How well do first-principles methods describe alpha-PbO2-type SiO2?

Density: expt.: 4.3 g/cm³ (seifertite); 4.294 g/cm³ (seifertite); 4.2949 g/cm³ (seifertite) | calculated: r2SCAN0 4.44 g/cm³; HSE 4.372 g/cm³; GGA-PBE 4.215 g/cm³; GGA-PBEsol 4.306 g/cm³; r²SCAN 4.346 g/cm³